YZn2Sn2 [Cmcm], (001) surface, 8.6 Å film by GGA-PBEsol → mean nearest-neighbour (NN) spacing 2.783 Å, film thickness (nucleus to nucleus) 6.854 Å, shortest interatomic contact 2.511 Å
MnSr$_{2}$Te$_{2}$F$_{2}$ [P$\bar{4}$m2], neutral Sr vacancy, 28-atom cell, chemical potentials of the pure elements by r²SCAN+rVV10 → formation energy 6.26 eV
CeCoSi2 [Cmcm], Ga substituting for Si (3-fold site), 1 in 16 by SOGGA (remark: doubtful: the result may have an error that comes from the set-up or the analysis) → DOS near E$_{F}$ (about ±0.4 eV) 1.167 states/eV per atom
Nb$_{2}$Ti$_{2}$CN$_{3}$ [C2/m], O substitutional on N (next to 3 Nb and 3 Ti), 16.7% O doping by r²SCAN → DOS near E$_{F}$ (about ±0.4 eV) 0.346 states/eV per atom